{"compound": "Mo(110), with half a layer of O in threefold hollows (2×1)", "system": "Si atom (bonded to 3 H and N; Si-N 1.73 Å; one of 2 alike) of intact adsorbed trisilylamine, coverage 0.89 per nm²", "method": "r²SCAN ΔSCF on r²SCAN+rVV10 geometries", "remark": "not checked against measurements; at best metastable, as a reacted form is lower", "ΔBE(Si 2p3/2) vs. Si bonded to 3 H and N in SiH3(NSi2H6)(g) (adsorbate-free surface work function added) [eV]": -1.00, "initial-state part of the Si 2p3/2 shift (relative to Si bonded to 3 H and N in gaseous SiH3(NSi2H6), after adding the adsorbate-free surface's work function) [eV]": 1.40, "final-state (screening) part of the Si 2p3/2 shift (relative to Si bonded to 3 H and N in gaseous SiH3(NSi2H6), after adding the adsorbate-free surface's work function) [eV]": -2.40}
{"compound": "tetragonal CaNi2Si2", "space_group": "I4/mmm, no. 139", "method": "TASK", "remark": "not checked against measurements", "areal ballistic conductance for transport normal to the (001) plane [×10¹⁵ S/m²]": 0.635, "areal ballistic conductance for transport normal to the (100) plane [×10¹⁵ S/m²]": 0.832, "areal ballistic conductance for transport normal to the (110) plane [×10¹⁵ S/m²]": 0.796, "areal ballistic conductance for transport normal to the (101) plane [×10¹⁵ S/m²]": 0.828, "areal ballistic conductance for transport normal to the (111) plane [×10¹⁵ S/m²]": 0.807, "mean ballistic G/A, averaged over all planes [×10¹⁵ S/m²]": 0.790}